Computed values

When Pr4N2Se3 (C2/c, #15) is calculated with HSE06 (remark: 4f levels left out), the calculated band gap is 2.14 eV.